Q: What does ωB97M-V/SMD//B3LYP-D4 give for the second transition state in the aqueous cleavage of the Sn-O bond of Sn(OH)3-OGa(OH)2(H2O) (a cluster model of an oxide of In, Ga, Zn or Sn, such as IGZO or ITO) by F⁻ (3 further explicit waters, etchant at 1 mol/L, a path on which the metal first binds the new group; at this point: Sn-O breaks)?
A: The Wiberg index of the scissile Sn–O bond to the leaving group is 0.06, the IAO partial charge of the central Sn is 1.98 e and the IAO partial charge of the leaving oxygen atom is -0.93 e.

Task: estimate the ωB97M-V/SMD//B3LYP-D4 result for the second transition state in the aqueous cleavage of the Sn-O bond of Sn(OH)3-OSn(OH)3 (a cluster model of SnO2) by oxalic acid (3 further explicit waters, etchant at 1 mol/L, a path on which the metal first binds the new group; at this point: H transfer).
Answer: Wiberg index of the scissile Sn–O bond to the leaving group 0.53, IAO partial charge of the central Sn 1.98 e and IAO partial charge of the leaving oxygen atom -0.94 e

Task: estimate the ωB97M-V/SMD//B3LYP-D4 result for the first intermediate in the aqueous cleavage of the Sn-O bond of Sn(OH)3-OSn(OH)3 (a cluster model of SnO2) by HF (no further explicit waters, etchant at 1 mol/L, a path on which the metal first binds the new group; at this point: with the bond whole and a new group other than water on the metal).
Answer: Wiberg index of the scissile Sn–O bond to the leaving group 0.66, IAO partial charge of the central Sn 2.04 e, IAO partial charge of the leaving oxygen atom -1.03 e and Wiberg bond index of the newly formed Sn–F bond 0.47

Task: estimate the ωB97M-V/SMD//B3LYP-D4 result for the second transition state in the aqueous cleavage of the Sn-O bond of Sn(CH3)(OH)2-OSn(OH)2CH3 (a cluster model of a tin-oxo resist) by H2O2 (keeping its O-O bond) (3 further explicit waters, etchant at 1 mol/L, a path on which the metal first binds the new group; at this point: 2 H transfers).
Answer: Wiberg index of the scissile Sn–O bond to the leaving group 0.55, IAO partial charge of the central Sn 1.83 e and IAO partial charge of the leaving oxygen atom -0.95 e

Q: What does ωB97M-V/SMD//B3LYP-D4 give for the first transition state in the aqueous cleavage of the Sn-O bond of Sn(CH3)(OH)2-OSn(OH)2CH3 (a cluster model of a tin-oxo resist) by two HF (3 further explicit waters, etchant at 1 mol/L, its parts already together, a path on which the metal first binds the new group; at this point: Sn-F forms)?
A: The Wiberg index of the scissile Sn–O bond to the leaving group is 0.50, the IAO partial charge of the central Sn is 1.88 e, the IAO partial charge of the leaving oxygen atom is -0.86 e and the WBI of the forming Sn–F bond is 0.05.

Task: estimate the ωB97M-V/SMD//B3LYP-D4 result for the first transition state in the aqueous cleavage of the Sn-O bond of Sn(OH)3-OSn(OH)2CH3 (a cluster model of a tin-oxo resist) by H2O2 (keeping its O-O bond) (3 further explicit waters, etchant at 1 mol/L, a path on which the metal first binds the new group; at this point: Sn-O forms).
Answer: Wiberg index of the scissile Sn–O bond to the leaving group 0.41, IAO partial charge of the central Sn 1.96 e, IAO partial charge of the leaving oxygen atom -0.85 e and WBI of the forming Sn–O bond 0.04

Task: estimate the ωB97M-V/SMD//B3LYP-D4 result for the first transition state in the aqueous cleavage of the Sn-O bond of Sn(OH)3-OSn(OH)2CH3 (a cluster model of a tin-oxo resist) by H3PO4 (3 further explicit waters, etchant at 1 mol/L, a path on which the metal first binds the new group; at this point: Sn-O forms).
Answer: Wiberg index of the scissile Sn–O bond to the leaving group 0.35, IAO partial charge of the central Sn 1.96 e, IAO partial charge of the leaving oxygen atom -0.85 e and WBI of the forming Sn–O bond 0.06

Task: estimate the ωB97M-V/SMD//B3LYP-D4 result for the transition state in the aqueous cleavage of the Sn-O bond of Sn(OH)3-OSn(OH)2CH3 (a cluster model of a tin-oxo resist) by OH⁻ (3 further explicit waters, etchant at 1 mol/L, hydrolysis; at this point: Sn-O breaks).
Answer: Wiberg index of the scissile Sn–O bond to the leaving group 0.06, IAO partial charge of the central Sn 1.93 e and IAO partial charge of the leaving oxygen atom -0.92 e

Task: estimate the ωB97M-V/SMD//B3LYP-D4 result for the third transition state in the aqueous cleavage of the Sn-O bond of Sn(CH3)(OH)2-OSn(OH)2CH3 (a cluster model of a tin-oxo resist) by H2O2 (keeping its O-O bond) (3 further explicit waters, etchant at 1 mol/L, a path on which the metal first binds the new group; at this point: Sn-O breaks).
Answer: Wiberg index of the scissile Sn–O bond to the leaving group 0.04, IAO partial charge of the central Sn 1.87 e and IAO partial charge of the leaving oxygen atom -0.93 e

Task: estimate the ωB97M-V/SMD//B3LYP-D4 result for the first transition state in the aqueous cleavage of the Sn-O bond of Sn(OH)3-OIn(OH)2(H2O) (a cluster model of an oxide of In, Ga, Zn or Sn, such as IGZO or ITO) by H3PO4 (3 further explicit waters, etchant at 1 mol/L, a path on which the metal first binds the new group; at this point: Sn-O forms).
Answer: Wiberg index of the scissile Sn–O bond to the leaving group 0.46, IAO partial charge of the central Sn 1.96 e, IAO partial charge of the leaving oxygen atom -0.86 e and WBI of the forming Sn–O bond 0.07

Task: estimate the ωB97M-V/SMD//B3LYP-D4 result for the Sn-O scission intermediate (SnO2 model cluster: Sn(OH)3-OSn(OH)3, etchant: HBr, solvent: water) (3 further explicit waters, etchant at 1 mol/L, its parts already together, a path on which the metal first binds the new group; at this point: with the bond whole and a new group other than water on the metal).
Answer: Wiberg index of the scissile Sn–O bond to the leaving group 0.42, IAO partial charge of the central Sn 1.80 e, IAO partial charge of the leaving oxygen atom -0.85 e and Wiberg bond index of the newly formed Sn–Br bond 0.69

Q: What does ωB97M-V/SMD//B3LYP-D4 give for the first intermediate in the aqueous cleavage of the Sn-O bond of Sn(CH3)(OH)2-OSn(OH)2CH3 (a cluster model of a tin-oxo resist) by H3PO4 (3 further explicit waters, etchant at 1 mol/L, a path on which the metal first binds the new group; at this point: with the bond whole and a new group other than water on the metal)?
A: The Wiberg index of the scissile Sn–O bond to the leaving group is 0.63, the IAO partial charge of the central Sn is 1.83 e and the IAO partial charge of the leaving oxygen atom is -1.00 e.